Relaxed structures from a DFT study of AlH3(N(CH3)3) adsorbed on Al-terminated γ-TiAl(110) precovered with 17.5 F per nm²

They can include metastable forms and reference structures, such as a clean host or a free molecule. Learned potentials proposed many of the starting structures, and made any amorphous part.

A slab (Al49C3F24H12NTi36), relaxed in rev-vdW-DF2 with the first 48 atoms held:
125
Lattice="12.1905 0 0 -4.0635 11.2331 0 0 0 30" pbc="T T F"
Al 0 1.404 6
Al 4.064 1.404 6
Al 8.127 1.404 6
Al 0 4.212 6
Al 4.064 4.212 6
Al 8.127 4.212 6
Al 0 7.021 6
Al 4.064 7.021 6
Al 8.127 7.021 6
Al 0 9.829 6
Al 4.064 9.829 6
Al 8.127 9.829 6
Ti 2.032 0 7.404
Ti 6.095 0 7.404
Ti 10.159 0 7.404
Ti 2.032 2.808 7.404
Ti 6.095 2.808 7.404
Ti 10.159 2.808 7.404
Ti -2.032 5.617 7.404
Ti 2.032 5.617 7.404
Ti 6.095 5.617 7.404
Ti -2.032 8.425 7.404
Ti 2.032 8.425 7.404
Ti 6.095 8.425 7.404
Al 0 1.404 8.808
Al 4.064 1.404 8.808
Al 8.127 1.404 8.808
Al 0 4.212 8.808
Al 4.064 4.212 8.808
Al 8.127 4.212 8.808
Al 0 7.021 8.808
Al 4.064 7.021 8.808
Al 8.127 7.021 8.808
Al 0 9.829 8.808
Al 4.064 9.829 8.808
Al 8.127 9.829 8.808
Ti 2.032 0 10.212
Ti 6.095 0 10.212
Ti 10.159 0 10.212
Ti 2.032 2.808 10.212
Ti 6.095 2.808 10.212
Ti 10.159 2.808 10.212
Ti -2.032 5.617 10.212
Ti 2.032 5.617 10.212
Ti 6.095 5.617 10.212
Ti -2.032 8.425 10.212
Ti 2.032 8.425 10.212
Ti 6.095 8.425 10.212
Al -0.045 1.406 11.584
Al 8.162 1.388 11.581
Al -0.056 4.21 11.648
Al 8.164 4.188 11.566
Al -0.003 7.023 11.639
Al 4.088 6.978 11.626
Al 8.124 7.022 11.62
Al 0.01 9.845 11.63
Al 4.086 9.798 11.598
Al 8.084 9.84 11.569
Al 4.07 1.42 11.673
Al 4.068 4.216 11.66
Ti 6.065 8.402 12.94
Ti -2.135 8.518 12.905
Ti 1.881 0.031 13.042
Ti 10.107 2.762 12.999
Ti 6.223 5.543 12.983
Ti 1.922 5.554 13.01
Ti 10.081 5.601 12.95
Ti 6.076 11.203 13.014
Ti 6.263 0.006 13.107
Ti 1.827 2.821 13.126
Ti 6.311 2.775 13.116
Ti 2.061 8.397 13.094
Al 4.085 1.388 14.316
Al 4.09 3.966 14.255
Al 0.043 9.961 14.255
F 2.883 6.831 14.482
F -1.706 7.096 14.498
Al 0.095 7.288 14.464
F 2.93 9.716 14.546
F -2.826 9.754 14.495
F 1.191 1.409 14.581
F 7.011 1.369 14.602
F 6.973 4.207 14.612
F 1.191 4.378 14.861
Al 4.738 6.767 15.123
Al 7.568 9.652 15.137
Al 11.602 1.39 15.23
F 8.434 6.117 15.172
Al 4.686 9.657 15.214
Al 8.784 1.299 15.252
Al 8.767 4.272 15.395
F 4.179 5.087 15.729
F 0.234 6.378 16.007
F 4.115 8.162 16.136
H -0.454 9.892 16.087
F 8.136 11.113 16.087
H 3.744 1.356 16.21
F 8.274 2.708 16.23
F 8.241 8.316 16.151
F 4.132 11.083 16.2
F 0.041 2.716 16.298
Al 0.153 4.534 16.333
F -1.618 4.646 16.299
F 6.149 9.595 16.338
F 10.225 1.295 16.425
F 6.093 6.63 16.515
Al 7.821 6.675 16.831
Al 0.258 11.182 16.87
F 8.1 4.92 17.066
H 1.772 11.071 17.306
F 0.946 4.624 17.797
H 1.594 0.885 17.942
H -2.548 10.33 17.868
F 8.252 7.148 18.377
C -2.208 11.187 18.459
N -0.732 11.114 18.633
H -0.733 8.991 18.699
H 3.516 1.971 18.953
C -0.375 9.834 19.305
H 0.715 9.77 19.415
H -2.701 11.166 19.444
C 3.797 1.033 19.451
H 4.888 0.988 19.56
H -0.851 9.788 20.296
H 3.325 0.999 20.446

A slab (Al49C3F24H12NTi36), relaxed in rev-vdW-DF2 with the first 48 atoms held:
125
Lattice="12.1905 0 0 -4.0635 11.2331 0 0 0 30" pbc="T T F"
Al 0 1.404 6
Al 4.064 1.404 6
Al 8.127 1.404 6
Al 0 4.212 6
Al 4.064 4.212 6
Al 8.127 4.212 6
Al 0 7.021 6
Al 4.064 7.021 6
Al 8.127 7.021 6
Al 0 9.829 6
Al 4.064 9.829 6
Al 8.127 9.829 6
Ti 2.032 0 7.404
Ti 6.095 0 7.404
Ti 10.159 0 7.404
Ti 2.032 2.808 7.404
Ti 6.095 2.808 7.404
Ti 10.159 2.808 7.404
Ti -2.032 5.617 7.404
Ti 2.032 5.617 7.404
Ti 6.095 5.617 7.404
Ti -2.032 8.425 7.404
Ti 2.032 8.425 7.404
Ti 6.095 8.425 7.404
Al 0 1.404 8.808
Al 4.064 1.404 8.808
Al 8.127 1.404 8.808
Al 0 4.212 8.808
Al 4.064 4.212 8.808
Al 8.127 4.212 8.808
Al 0 7.021 8.808
Al 4.064 7.021 8.808
Al 8.127 7.021 8.808
Al 0 9.829 8.808
Al 4.064 9.829 8.808
Al 8.127 9.829 8.808
Ti 2.032 0 10.212
Ti 6.095 0 10.212
Ti 10.159 0 10.212
Ti 2.032 2.808 10.212
Ti 6.095 2.808 10.212
Ti 10.159 2.808 10.212
Ti -2.032 5.617 10.212
Ti 2.032 5.617 10.212
Ti 6.095 5.617 10.212
Ti -2.032 8.425 10.212
Ti 2.032 8.425 10.212
Ti 6.095 8.425 10.212
Al 4.069 1.412 11.624
Al 8.117 1.402 11.595
Al 4.064 4.21 11.613
Al 8.111 4.237 11.606
Al 4.092 7.009 11.574
Al 8.092 7.005 11.602
Al 0.014 9.806 11.592
Al 4.085 9.832 11.558
Al 8.101 9.822 11.599
Al -0.016 1.411 11.68
Al 0.002 4.196 11.652
Al 0.02 7.037 11.663
Ti 10.08 2.833 12.912
Ti 2.091 2.854 12.902
Ti 2.093 5.673 12.924
Ti 6.07 11.178 12.913
Ti 6.087 0.033 12.976
Ti 6.165 2.805 12.961
Ti 6.029 5.565 13.007
Ti 2.211 8.43 13.017
Ti 6.056 8.389 13.004
Ti -1.933 11.202 13.01
Ti -2.146 8.406 13.069
Ti -1.797 5.596 13.183
Al 0.044 9.746 14.202
F 9.254 6.949 14.443
Al -0.014 7.21 14.409
Al -0.162 1.402 14.53
F 10.152 1.429 14.541
F 1.682 1.464 14.512
F 9.459 4.135 14.517
F 1.839 4.212 14.534
F 2.771 6.978 14.533
F -2.853 9.814 14.525
F 2.83 9.81 14.491
Al 0.099 4.575 15.03
Al 4.873 4.13 15.101
Al 7.65 4.117 15.107
Al 4.638 9.789 15.143
Al 7.519 9.8 15.103
Al 4.564 6.937 15.175
Al 7.47 6.962 15.165
Al 7.058 1.367 15.281
F 3.917 2.661 15.479
F -0.232 2.868 15.567
F 12.069 0.191 15.847
Al 4.181 0.821 15.776
F 0.451 10.212 15.935
F 8.093 0.066 15.974
F 8.13 2.618 16.047
F 3.945 5.392 16.007
F 8.127 5.533 16.12
F 8.078 8.395 16.137
H 0.266 7.414 16.17
F 4.018 8.396 16.155
F 6.015 6.896 16.329
F 6.078 9.927 16.282
F 6.113 3.991 16.369
F 5.78 1.17 16.583
F 0.579 4.989 16.657
F 2.967 0.777 16.931
H -1.398 9.366 17.174
Al 0.036 6.567 17.716
H -1.464 5.998 17.777
H 0.973 9.575 17.975
H -2.5 8.282 18.075
C -1.674 8.997 18.167
H 1.358 6.404 18.598
N -0.518 8.31 18.787
H -1.991 9.858 18.779
C 0.624 9.238 18.956
H 1.44 8.708 19.462
H 0.321 10.115 19.553
H -1.77 7.115 20.004
C -0.921 7.801 20.118
H -0.078 7.263 20.573
H -1.213 8.639 20.773

A slab (Al49C3F24H12NTi36), relaxed in rev-vdW-DF2 with the first 48 atoms held:
125
Lattice="12.1905 0 0 -4.0635 11.2331 0 0 0 30" pbc="T T F"
Al 0 1.404 6
Al 4.064 1.404 6
Al 8.127 1.404 6
Al 0 4.212 6
Al 4.064 4.212 6
Al 8.127 4.212 6
Al 0 7.021 6
Al 4.064 7.021 6
Al 8.127 7.021 6
Al 0 9.829 6
Al 4.064 9.829 6
Al 8.127 9.829 6
Ti 2.032 0 7.404
Ti 6.095 0 7.404
Ti 10.159 0 7.404
Ti 2.032 2.808 7.404
Ti 6.095 2.808 7.404
Ti 10.159 2.808 7.404
Ti -2.032 5.617 7.404
Ti 2.032 5.617 7.404
Ti 6.095 5.617 7.404
Ti -2.032 8.425 7.404
Ti 2.032 8.425 7.404
Ti 6.095 8.425 7.404
Al 0 1.404 8.808
Al 4.064 1.404 8.808
Al 8.127 1.404 8.808
Al 0 4.212 8.808
Al 4.064 4.212 8.808
Al 8.127 4.212 8.808
Al 0 7.021 8.808
Al 4.064 7.021 8.808
Al 8.127 7.021 8.808
Al 0 9.829 8.808
Al 4.064 9.829 8.808
Al 8.127 9.829 8.808
Ti 2.032 0 10.212
Ti 6.095 0 10.212
Ti 10.159 0 10.212
Ti 2.032 2.808 10.212
Ti 6.095 2.808 10.212
Ti 10.159 2.808 10.212
Ti -2.032 5.617 10.212
Ti 2.032 5.617 10.212
Ti 6.095 5.617 10.212
Ti -2.032 8.425 10.212
Ti 2.032 8.425 10.212
Ti 6.095 8.425 10.212
Al 0.001 1.4 11.625
Al 4.075 1.381 11.622
Al 8.161 1.415 11.562
Al -0.006 4.211 11.614
Al 4.085 4.181 11.646
Al 8.13 4.237 11.594
Al -0.009 7.005 11.604
Al 4.079 7.001 11.629
Al 4.064 9.839 11.611
Al 8.088 7.011 11.749
Al 0.019 9.83 11.665
Al 8.105 9.8 11.707
Ti 1.987 0.005 12.932
Ti 10.152 0.084 12.941
Ti 6.175 2.724 12.891
Ti 2.016 2.786 12.87
Ti 2.008 5.609 12.921
Ti 2.114 11.225 12.94
Ti 10.161 5.54 13.004
Ti -2.008 8.397 12.953
Ti 2.055 8.37 12.962
Ti 10.248 2.801 13.071
Ti 5.983 5.577 13.057
Ti 5.888 8.5 13.173
F 6.824 1.294 14.514
Al 4.18 1.557 14.503
F 6.516 4.005 14.503
F 1.852 4.126 14.534
Al 4.024 6.874 14.489
F -1.656 7.011 14.54
F 2.367 1.504 14.584
Al 0.239 6.99 14.581
Al 0.132 9.85 14.575
F 1.977 9.84 14.632
F -1.716 9.876 14.577
Al 0.009 4.096 14.672
F 9.294 4.171 14.7
Al 7.444 9.928 14.953
Al 8.662 1.212 15.103
Al 11.449 1.559 15.15
Al 7.051 7.268 15.2
Al 4.857 9.386 15.627
F 0.273 0.117 15.651
F 4.246 0.117 15.67
F 8.376 8.55 15.686
F 4.495 2.865 15.782
Al 5.162 4.603 15.774
F 0.032 5.575 15.797
F 8.222 6.029 15.759
F 0.072 8.469 15.773
F 4.049 10.976 16.009
F 0.207 2.848 16.067
F 8.077 2.537 16.18
H 3.594 6.827 16.16
Al 8.389 4.305 16.266
F 10.176 1.347 16.376
F 6.392 9.927 16.492
F 6.675 4.406 16.848
F 6.17 7.108 16.776
H 4.474 5.134 17.222
H 1.955 5.29 17.152
H 1.629 7.794 17.161
F 4.244 8.745 17.245
F 9.492 4.434 17.5
Al 4.473 6.932 17.699
C 2.006 5.348 18.245
C 1.679 7.745 18.251
H 2.636 4.532 18.619
N 2.596 6.651 18.643
H 2.062 8.701 18.627
H 0.988 5.245 18.656
H 0.668 7.566 18.654
H 5.254 6.915 19.082
C 2.768 6.668 20.116
H 3.452 5.866 20.416
H 3.204 7.626 20.425
H 1.79 6.529 20.606

A slab (Al49C3F24H12NTi36), relaxed in rev-vdW-DF2 with the first 48 atoms held:
125
Lattice="12.1905 0 0 -4.0635 11.2331 0 0 0 30" pbc="T T F"
Al 0 1.404 6
Al 4.064 1.404 6
Al 8.127 1.404 6
Al 0 4.212 6
Al 4.064 4.212 6
Al 8.127 4.212 6
Al 0 7.021 6
Al 4.064 7.021 6
Al 8.127 7.021 6
Al 0 9.829 6
Al 4.064 9.829 6
Al 8.127 9.829 6
Ti 2.032 0 7.404
Ti 6.095 0 7.404
Ti 10.159 0 7.404
Ti 2.032 2.808 7.404
Ti 6.095 2.808 7.404
Ti 10.159 2.808 7.404
Ti -2.032 5.617 7.404
Ti 2.032 5.617 7.404
Ti 6.095 5.617 7.404
Ti -2.032 8.425 7.404
Ti 2.032 8.425 7.404
Ti 6.095 8.425 7.404
Al 0 1.404 8.808
Al 4.064 1.404 8.808
Al 8.127 1.404 8.808
Al 0 4.212 8.808
Al 4.064 4.212 8.808
Al 8.127 4.212 8.808
Al 0 7.021 8.808
Al 4.064 7.021 8.808
Al 8.127 7.021 8.808
Al 0 9.829 8.808
Al 4.064 9.829 8.808
Al 8.127 9.829 8.808
Ti 2.032 0 10.212
Ti 6.095 0 10.212
Ti 10.159 0 10.212
Ti 2.032 2.808 10.212
Ti 6.095 2.808 10.212
Ti 10.159 2.808 10.212
Ti -2.032 5.617 10.212
Ti 2.032 5.617 10.212
Ti 6.095 5.617 10.212
Ti -2.032 8.425 10.212
Ti 2.032 8.425 10.212
Ti 6.095 8.425 10.212
Al 0.009 1.399 11.586
Al 4.046 1.371 11.639
Al 8.194 1.44 11.638
Al 4.04 4.213 11.606
Al 8.084 4.186 11.618
Al 0.003 4.254 11.613
Al 4.096 7.018 11.584
Al 8.096 6.993 11.614
Al 8.089 9.819 11.581
Al 4.106 9.851 11.613
Al 0.007 7.038 11.665
Al 0.003 9.82 11.69
Ti 6.184 0.029 12.918
Ti 1.986 2.821 12.865
Ti 2.107 5.633 12.93
Ti 10.139 5.618 12.907
Ti -2.19 8.432 12.937
Ti 2.192 8.412 12.947
Ti -2.151 11.201 12.924
Ti 6.06 5.606 13.04
Ti 6.101 8.415 13.036
Ti 10.21 0 13.075
Ti 5.874 2.842 13.066
Ti 10.438 2.789 13.112
F 9.335 4.265 14.316
F 6.907 1.325 14.428
Al -0.073 7.129 14.36
Al 0.147 9.893 14.406
F 2.212 1.411 14.518
F 1.757 4.171 14.533
F -1.898 6.981 14.6
F 2.639 7.02 14.565
F -2.589 9.802 14.565
F 1.99 9.868 14.593
Al 4.034 1.586 14.674
Al -0.058 4.06 15.046
Al 7.561 4.272 15.025
Al 8.716 1.29 15.065
Al 4.458 6.963 15.096
Al 7.757 9.829 15.099
Al 7.216 7.017 15.216
Al 4.992 9.802 15.25
Al 11.508 1.454 15.265
Al 4.828 4.059 15.273
F 0.311 5.876 15.608
F -0.029 8.524 15.607
F 4.082 0.014 15.652
F 8.181 2.806 15.905
F 3.898 5.439 16.002
F 8.17 5.675 16.037
F 8.247 8.29 16.001
F 3.979 8.5 16.017
F 0.2 0.06 16.058
F 3.844 2.73 16.13
F 4.062 11.137 16.112
F 0.435 2.645 16.165
F 6.176 4.097 16.446
F 5.892 6.962 16.434
F 6.324 9.803 16.449
F 10.161 1.464 16.456
H -1.289 4.346 16.457
Al -0.977 5.271 17.825
H -1.705 6.685 17.796
H 8.58 3.553 18.046
H 0.516 5.045 18.343
H 10.563 2.309 18.511
H 8.336 5.186 18.731
C 8.721 4.179 18.933
N 10.17 4.255 19.255
C 10.72 2.885 19.43
H -0.396 2.952 19.64
H 8.171 3.734 19.779
H 10.209 2.381 20.268
H 9.949 6.04 20.373
C 10.357 5.03 20.507
H -0.763 5.098 20.737
H 9.834 4.531 21.339

A slab (Al49C3F24H12NTi36), relaxed in rev-vdW-DF2 with the first 48 atoms held:
125
Lattice="12.1905 0 0 -4.0635 11.2331 0 0 0 30" pbc="T T F"
Al 0 1.404 6
Al 4.064 1.404 6
Al 8.127 1.404 6
Al 0 4.212 6
Al 4.064 4.212 6
Al 8.127 4.212 6
Al 0 7.021 6
Al 4.064 7.021 6
Al 8.127 7.021 6
Al 0 9.829 6
Al 4.064 9.829 6
Al 8.127 9.829 6
Ti 2.032 0 7.404
Ti 6.095 0 7.404
Ti 10.159 0 7.404
Ti 2.032 2.808 7.404
Ti 6.095 2.808 7.404
Ti 10.159 2.808 7.404
Ti -2.032 5.617 7.404
Ti 2.032 5.617 7.404
Ti 6.095 5.617 7.404
Ti -2.032 8.425 7.404
Ti 2.032 8.425 7.404
Ti 6.095 8.425 7.404
Al 0 1.404 8.808
Al 4.064 1.404 8.808
Al 8.127 1.404 8.808
Al 0 4.212 8.808
Al 4.064 4.212 8.808
Al 8.127 4.212 8.808
Al 0 7.021 8.808
Al 4.064 7.021 8.808
Al 8.127 7.021 8.808
Al 0 9.829 8.808
Al 4.064 9.829 8.808
Al 8.127 9.829 8.808
Ti 2.032 0 10.212
Ti 6.095 0 10.212
Ti 10.159 0 10.212
Ti 2.032 2.808 10.212
Ti 6.095 2.808 10.212
Ti 10.159 2.808 10.212
Ti -2.032 5.617 10.212
Ti 2.032 5.617 10.212
Ti 6.095 5.617 10.212
Ti -2.032 8.425 10.212
Ti 2.032 8.425 10.212
Ti 6.095 8.425 10.212
Al -0.05 1.404 11.58
Al 8.178 1.381 11.572
Al -0.056 4.192 11.584
Al 8.179 4.203 11.577
Al -0.032 7.023 11.622
Al 4.085 6.986 11.628
Al 8.129 7.024 11.62
Al 4.093 9.791 11.595
Al 8.084 9.842 11.555
Al 4.088 1.427 11.673
Al 4.079 4.206 11.682
Al -0.015 9.858 11.663
Ti -2.165 8.519 12.918
Ti 6.345 2.778 13.011
Ti 10.145 2.777 13.034
Ti 1.888 5.548 12.966
Ti 6.193 5.585 12.958
Ti 10.153 5.583 12.958
Ti 6.087 8.418 12.95
Ti 2.176 11.192 13.049
Ti 6.097 11.2 13.023
Ti 1.809 0.014 13.073
Ti 1.848 2.788 13.088
Ti 1.927 8.373 13.109
Al 4.058 1.26 14.265
Al 4.089 3.987 14.304
Al -0.001 9.906 14.329
F 2.855 6.853 14.429
F 6.923 1.365 14.513
F -1.791 7.2 14.547
Al 0.03 7.159 14.483
F -2.886 9.748 14.535
F 2.896 9.72 14.462
F 1.167 1.424 14.623
F 1.23 4.207 14.595
F 6.853 4.208 14.626
Al 4.682 6.839 15.084
Al 8.729 1.317 15.196
Al -0.641 4.309 15.166
Al 4.641 9.697 15.186
Al 7.519 9.703 15.184
Al 11.588 1.398 15.26
F 8.355 6.11 15.279
F 4.561 2.602 15.475
Al 8.495 4.282 15.54
F 4.126 5.168 15.707
F -0.008 5.949 15.875
H -0.713 9.625 15.971
F 4.018 8.224 16.097
F 4.036 11.119 16.145
F 8.119 2.662 16.226
F -0.1 2.906 16.209
F 8.129 8.336 16.215
F 8.112 11.145 16.17
F 10.158 1.332 16.4
F 10.117 4.515 16.381
F 6.069 9.663 16.357
F 5.954 6.761 16.563
Al 7.669 6.694 16.876
H 3.033 0.867 17.068
F 7.667 4.9 17.101
Al -0.206 10.736 17.14
H 1.369 10.62 17.347
H -1.194 7.879 17.758
H -2.922 9.539 17.946
F 8.264 7.073 18.395
H 0.412 8.148 18.51
C -0.67 8.291 18.629
N -0.967 9.745 18.741
C -2.439 9.95 18.838
H -2.651 11.024 18.905
H -1.021 7.762 19.529
H -2.835 9.425 19.721
H 0.774 10.134 19.888
H 3.553 0.141 20.018
C -0.309 10.296 19.954
H -0.707 9.801 20.855

A slab (Al49C3F24H12NTi36), relaxed in rev-vdW-DF2 with the first 48 atoms held:
125
Lattice="12.1905 0 0 -4.0635 11.2331 0 0 0 30" pbc="T T F"
Al 0 1.404 6
Al 4.064 1.404 6
Al 8.127 1.404 6
Al 0 4.212 6
Al 4.064 4.212 6
Al 8.127 4.212 6
Al 0 7.021 6
Al 4.064 7.021 6
Al 8.127 7.021 6
Al 0 9.829 6
Al 4.064 9.829 6
Al 8.127 9.829 6
Ti 2.032 0 7.404
Ti 6.095 0 7.404
Ti 10.159 0 7.404
Ti 2.032 2.808 7.404
Ti 6.095 2.808 7.404
Ti 10.159 2.808 7.404
Ti -2.032 5.617 7.404
Ti 2.032 5.617 7.404
Ti 6.095 5.617 7.404
Ti -2.032 8.425 7.404
Ti 2.032 8.425 7.404
Ti 6.095 8.425 7.404
Al 0 1.404 8.808
Al 4.064 1.404 8.808
Al 8.127 1.404 8.808
Al 0 4.212 8.808
Al 4.064 4.212 8.808
Al 8.127 4.212 8.808
Al 0 7.021 8.808
Al 4.064 7.021 8.808
Al 8.127 7.021 8.808
Al 0 9.829 8.808
Al 4.064 9.829 8.808
Al 8.127 9.829 8.808
Ti 2.032 0 10.212
Ti 6.095 0 10.212
Ti 10.159 0 10.212
Ti 2.032 2.808 10.212
Ti 6.095 2.808 10.212
Ti 10.159 2.808 10.212
Ti -2.032 5.617 10.212
Ti 2.032 5.617 10.212
Ti 6.095 5.617 10.212
Ti -2.032 8.425 10.212
Ti 2.032 8.425 10.212
Ti 6.095 8.425 10.212
Al 0.004 1.402 11.602
Al 4.059 1.369 11.64
Al 8.176 1.432 11.63
Al 4.061 4.219 11.609
Al 8.082 4.179 11.627
Al 0.001 4.252 11.639
Al 4.105 7.02 11.587
Al 8.094 7.005 11.599
Al 4.1 9.843 11.611
Al 8.087 9.831 11.582
Al -0.007 7.035 11.685
Al 0.003 9.817 11.679
Ti 2.03 2.815 12.843
Ti 6.181 0.005 12.921
Ti 10.068 5.613 12.911
Ti 2.119 5.65 12.923
Ti -2.189 8.447 12.937
Ti 2.174 8.406 12.941
Ti -2.137 11.199 12.925
Ti 6.108 8.417 13.023
Ti 5.896 2.842 13.071
Ti 10.367 2.777 13.072
Ti 6.107 5.622 13.057
Ti 6.1 11.227 13.072
F 6.864 1.307 14.448
F 9.405 4.313 14.449
Al -0.123 7.014 14.448
Al 0.112 9.846 14.393
F 2.201 1.429 14.525
F 1.853 4.193 14.528
F -1.963 7.017 14.577
F 2.627 7.01 14.559
F -2.613 9.838 14.58
F 1.951 9.835 14.597
Al 4.029 1.563 14.663
Al 0.031 4.024 14.689
Al 8.667 1.3 15.094
Al 7.602 4.316 15.097
Al 4.438 6.956 15.11
Al 7.747 9.891 15.108
Al 4.99 9.851 15.226
Al 11.417 1.545 15.285
Al 4.857 4.022 15.285
Al 7.207 7.033 15.259
F -0.048 5.611 15.629
F -0.04 8.454 15.6
F -0.007 11.21 15.634
F 8.137 2.809 15.926
F 0.172 0.173 16.018
F 3.912 5.405 15.956
F 8.218 8.342 16.002
F 3.977 8.536 15.954
F 3.887 2.682 16.138
F 0.2 2.888 16.137
F 8.165 5.73 16.113
F 4.018 11.131 16.127
F 5.849 6.997 16.443
F 6.315 9.852 16.44
F 10.085 1.471 16.459
F 6.182 4.132 16.461
H 2.003 6.947 17.314
H 2.047 9.692 17.314
H 0.523 10.019 18.195
C 1.617 9.981 18.28
H 3.893 8.604 18.447
H -0.322 7.447 18.649
H 2 10.976 18.565
Al 1.255 7.131 18.731
N 1.99 8.97 19.298
C 3.467 8.896 19.414
H 3.877 9.876 19.712
H 1.777 6.216 19.945
H 3.732 8.142 20.165
H 0.311 9.38 20.514
C 1.403 9.339 20.608
H 1.783 10.323 20.934
H 1.671 8.577 21.35

A slab (Al49C3F24H12NTi36), relaxed in rev-vdW-DF2 with the first 48 atoms held:
125
Lattice="12.1905 0 0 -4.0635 11.2331 0 0 0 30" pbc="T T F"
Al 0 1.404 6
Al 4.064 1.404 6
Al 8.127 1.404 6
Al 0 4.212 6
Al 4.064 4.212 6
Al 8.127 4.212 6
Al 0 7.021 6
Al 4.064 7.021 6
Al 8.127 7.021 6
Al 0 9.829 6
Al 4.064 9.829 6
Al 8.127 9.829 6
Ti 2.032 0 7.404
Ti 6.095 0 7.404
Ti 10.159 0 7.404
Ti 2.032 2.808 7.404
Ti 6.095 2.808 7.404
Ti 10.159 2.808 7.404
Ti -2.032 5.617 7.404
Ti 2.032 5.617 7.404
Ti 6.095 5.617 7.404
Ti -2.032 8.425 7.404
Ti 2.032 8.425 7.404
Ti 6.095 8.425 7.404
Al 0 1.404 8.808
Al 4.064 1.404 8.808
Al 8.127 1.404 8.808
Al 0 4.212 8.808
Al 4.064 4.212 8.808
Al 8.127 4.212 8.808
Al 0 7.021 8.808
Al 4.064 7.021 8.808
Al 8.127 7.021 8.808
Al 0 9.829 8.808
Al 4.064 9.829 8.808
Al 8.127 9.829 8.808
Ti 2.032 0 10.212
Ti 6.095 0 10.212
Ti 10.159 0 10.212
Ti 2.032 2.808 10.212
Ti 6.095 2.808 10.212
Ti 10.159 2.808 10.212
Ti -2.032 5.617 10.212
Ti 2.032 5.617 10.212
Ti 6.095 5.617 10.212
Ti -2.032 8.425 10.212
Ti 2.032 8.425 10.212
Ti 6.095 8.425 10.212
Al 0.004 1.403 11.601
Al 4.059 1.369 11.64
Al 8.176 1.433 11.63
Al 4.061 4.219 11.608
Al 8.082 4.18 11.627
Al 0.002 4.253 11.637
Al 4.105 7.021 11.587
Al 8.093 7.005 11.6
Al 4.1 9.844 11.611
Al 8.087 9.831 11.581
Al -0.007 7.036 11.684
Al 0.002 9.818 11.678
Ti 2.029 2.816 12.842
Ti 6.181 0.007 12.92
Ti 10.069 5.613 12.912
Ti 2.12 5.651 12.922
Ti -2.189 8.448 12.938
Ti 2.173 8.407 12.941
Ti -2.139 11.2 12.924
Ti 6.109 8.419 13.021
Ti 5.895 2.844 13.071
Ti 10.369 2.78 13.072
Ti 6.105 5.624 13.058
Ti 6.102 11.23 13.071
F 6.864 1.31 14.446
F 9.401 4.315 14.448
Al -0.122 7.016 14.447
Al 0.11 9.845 14.39
F 2.199 1.43 14.523
F 1.853 4.194 14.527
F -1.962 7.017 14.579
F 2.624 7.011 14.561
F -2.613 9.839 14.58
F 1.95 9.837 14.596
Al 4.027 1.565 14.66
Al 0.031 4.029 14.69
Al 8.668 1.304 15.092
Al 7.599 4.318 15.098
Al 4.434 6.956 15.113
Al 7.748 9.893 15.108
Al 4.991 9.856 15.222
Al 11.418 1.548 15.285
Al 4.855 4.024 15.285
Al 7.205 7.035 15.259
F -0.038 5.618 15.632
F -0.039 8.454 15.6
F -0.011 11.211 15.629
F 8.135 2.81 15.926
F 3.978 8.542 15.946
F 0.173 0.176 16.018
F 3.908 5.405 15.959
F 8.216 8.344 16.001
F 3.885 2.682 16.137
F 0.201 2.891 16.137
F 8.162 5.732 16.113
F 4.019 11.135 16.125
F 5.845 7 16.442
F 6.315 9.855 16.438
F 10.086 1.475 16.459
F 6.18 4.134 16.461
H 2.005 9.751 17.263
H 2.042 7.002 17.36
H 0.477 10.056 18.143
C 1.572 10.06 18.22
H 3.896 8.765 18.42
H 1.922 11.079 18.464
H -0.278 7.484 18.705
Al 1.309 7.221 18.78
N 1.988 9.102 19.272
C 3.467 9.085 19.377
H 3.846 10.09 19.628
H 1.873 6.369 20.02
H 3.764 8.373 20.158
H 0.305 9.504 20.486
C 1.399 9.503 20.572
H 1.747 10.511 20.855
H 1.699 8.78 21.341
